Simulation summary

Ca2Ge4Pd3Pt (space group P-4m2, No. 115) by DFT (r2SCAN) => colour CIELAB (L*) 85, colour CIELAB (a*) -2, colour CIELAB (b*) 17, colour CIELAB (C*) 18
AgBa2Si3 (space group Fmmm, No. 69) by DFT (r2SCAN) => colour CIELAB (L*) 70, colour CIELAB (a*) -4, colour CIELAB (b*) 1, colour CIELAB (C*) 4
CaGa4Mg2 (space group C2/c, No. 15) by DFT (r2SCAN) => colour CIELAB (L*) 80, colour CIELAB (a*) 1, colour CIELAB (b*) -1, colour CIELAB (C*) 2
HfRh8Sb2 (space group Immm, No. 71) by DFT (r2SCAN) => colour CIELAB (L*) 82, colour CIELAB (a*) 0.00, colour CIELAB (b*) 1, colour CIELAB (C*) 1